DFT results

crystal  space group  functional  near-Fermi-level density of states (DOS, window half-width ≈ 0.2 eV) [states/eV per atom]
orthorhombic Ta3MoSnP3  Amm2, No. 38  r²SCAN+D3(BJ)-ATM  0.401